First-principles data

CSn₂Pb in #31; rSCAN (remark: doubtful: it includes the strain energy of another functional's geometry); mixing enthalpy with respect to Pmmn CPb₃ and Pmmn CSn₃ -17.84 meV per atom
CSnPb₂ in #31; DFT (PBEsol) (remark: doubtful: the cell and its end members may not have kept one structure); mixing enthalpy with respect to Pmmn CPb₃ and Pmmn CSn₃ 34.16 meV per atom